Calculated properties

| Formula | Space group | System | Functional | Result |
|---|---|---|---|---|
| RbBr3 | R-3m, no. 166 | - | HSE06 | density 2.526 g/cm3; avg. NN distance rNN 2.782 Å; lattice parameter a 5.646 Å; c-axis lattice parameter 23.23 Å; average distance from the Rb site to its 6 nearest neighbors 3.523 Å |
| KLiNb2S6 | R3, no. 146 | - | PBEsol | density 2.813 g/cm3; avg. NN distance rNN 2.434 Å; lattice parameter a 6.118 Å; c-axis lattice parameter 23.17 Å; average first-shell bond length around the S site 2.471 Å |
| La3Pd4Ag4 | Immm, no. 71 | - | HSE06 | near-Fermi-level density of states (DOS, window half-width ≈ 0.4 eV) 0.410 states/eV per atom |
| Mg5SSe4 | Immm | - | optB88-vdW | theoretical direct gap Eg,dir 1.879 eV |
| NbNi4Co | F-43m | - | PBEsol | enthalpy of formation -0.2 eV/atom |
| gamma-Nb4N3 | - | - | PET-MAD-S 1.6 (machine-learned potential) | V/N 12 Å^3/atom |
| CoCu2Sn4 | C2/m, no. 12 | - | PBEsol | lowest optical phonon frequency at Γ (imaginary shown as negative) 79.41 cm⁻¹ |
| Ge2SiN4 | Fd-3m | -2.25% biaxial strain in the (001) plane, other dimensions held | PBEsol | avg. NN distance rNN 1.821 Å; smallest first-neighbour distance of nitrogen 1.769 Å; d_max from N to its first coordination shell 1.981 Å |
| ZnInGaSe3Te | P1, no. 1 | uniaxially strained by -2.4% along [100] | revM06 | theoretical direct gap Eg,dir 3.411 eV |
| Sc2Al3SiGe | P-1, no. 2 | P-1-type order, 100% pairs of dissimilar atoms | SevenNet-l3i5 (machine-learned potential) | transverse elastic wave velocity in the polycrystal 3.145 km s⁻¹; θD^el 403.1 K |
| GaAsO3 | R3m, no. 160 | - | HSE06 | V/N 13 Å^3/atom |
| Ba6SSe3Te2 | C2/m, no. 12 | - | PET-OMat-S+D3(BJ) (machine-learned potential) | VRH shear modulus G 20.28 GPa; VRH Young's modulus 51.23 GPa; ν_VRH 0.263; polycrystalline longitudinal sound velocity 3.571 km s⁻¹; transverse elastic wave velocity in the polycrystal 2.024 km s⁻¹; θD^el 199.9 K |